otherwise chlorine-covered, 2×1-reconstructed (001) surface of silicon, reaction SiH3CH3(g) → SiH3* + CH3* (dissociative adsorption) at the two atoms of one dimer (bare Si and bare Si), 2.36 nm² surface cell
functional: HSE06-D3(BJ)//r²SCAN+rVV10 with a ωB97M-V cluster correction
remark: r2SCAN+rVV10 missed its lab check on barriers; a higher saddle may lie on the way
forward barrier from the adsorbed state: 1.31 eV
E(TS) − E(separated reactants): 0.51 eV
Ea (reverse): 3.10 eV

α-cristobalite SiO2(101) surface with a single-silanol density of 4.9 nm⁻², reaction O-AlMe(OiPr)* + H → O-Al(OiPr)(CH2)* + H2 (hydrogen abstraction by a radical; following O-H* + AlMe2(OiPr) → O-AlMe(OiPr)* + CH4; the grafted Al is bonded to one O and one OH of the surface), surface cell area 1.63 nm²
functional: r²SCAN+rVV10
remark: not checked against measurements
Ea (relative to the adsorbed state): 0.17 eV
apparent barrier referenced to separated reactants: 0.07 eV
barrier for the back reaction of the adsorbed products: 0.37 eV
Ea,overall incl. desorption (largest energy increase from any state to a later one): 0.17 eV

amorphous Si3N4 with 4.3×10¹⁴ cm⁻² NH2 and 4.3×10¹⁴ cm⁻² NH, reaction MoO2Br2 → MoO2Br2* (in which the surface's Si-N bond parts), 1.16 nm² surface unit cell
functional: rev-vdW-DF2//r²SCAN+rVV10
remark: r2SCAN+rVV10 missed its lab check on barriers; its edge-sharing tetrahedra may be unusually reactive; one patch of a glass that a learned potential made; the slab has a lower form
activation energy Ea referenced to the adsorbed state: 1.19 eV
transition-state energy referenced to the reactants at infinite separation: -0.16 eV

stepped Si(001)-(2×1) with nonrebonded SB steps, H-terminated except at the reaction site, reaction CH3* + H* → CH4(g) (recombinative desorption) at two neighbouring atoms of a step's edge (Si-CH3 and Ge-H), surface cell area 4.73 nm²
functional: RPBE//r²SCAN+rVV10
remark: r2SCAN+rVV10 missed its lab check on barriers; a spin crossing wasn't calculated; a state with two lone dangling bonds may have a lower, spin-polarized form
barrier height: 2.56 eV

(3 NH2 + 1 NH3) per 4 top Al atoms on AlN(0001), reaction N-H* + HfCp(OMe)3 → N-Hf(OMe)3* + CpH (HfCp(OMe)3 = (cyclopentadienyl)trimethoxohafnium), 1.00 nm² surface unit cell
functional: ωB97M-V//r²SCAN+rVV10
remark: r2SCAN+rVV10 missed its lab check on barriers; a lower path may exist; the polar slab has an unscreened field
activation energy Ea referenced to the adsorbed state: 2.09 eV
transition-state energy referenced to the reactants at infinite separation: 1.21 eV

amorphous Al2O3 surface bearing 7.2 OH groups per nm², reaction C4H7O2* + H* → nPrCOOH at a full inhibitor layer of butanoic acid (bound by nPrCOOH + OH* → C4H7O2* + H2O; 4.5 per nm²), 1.11 nm² surface unit cell
functional: HSE06-D3(BJ)//r²SCAN+rVV10
remark: r2SCAN+rVV10 missed its lab check on layers' densities and losses; one patch of a glass that a learned potential made; the slab has a lower form
activation energy Ea: 1.28 eV
reaction energy to the adsorbed products: 0.99 eV